First-principles data

LiPaBr6 (space group C2/m) by r2SCAN+rVV10 => effective mass of holes in the [10−1] direction 1.3 mₑ, effective mass of holes in the [101] direction 3.6 mₑ, mh* along b 5.0 mₑ
Fe2SeS (space group #99) by r2SCAN+rVV10 => ab-plane hole mass 1.4 mₑ